Calculated properties

| Compound | Space group | System | Method | Result |
|---|---|---|---|---|
| orthorhombic CoGaSn2Sb3 | Pmmm, #47 | - | r²SCAN+rVV10 | highest magnetic moment on any atom 0.86 μ_B; Js 0.00 T; magnitude of the spin polarization at the Fermi level 0.00 %; ferromagnetic stabilization energy relative to the lowest competing magnetic order -16 meV per magnetic atom |
| hexagonal Ti2Sn | P63/mmc, #194 | (10-12) slab | r2SCAN | specific surface energy 1.64 J m⁻² |
| Sc3Zr3Si2P4S24Cl | P1 | - | r²SCAN+rVV10 | heat of formation -1.13 eV/atom |
| CaLaCo2Ru2 | Imm2 | - | PBEsol | B0 130 GPa |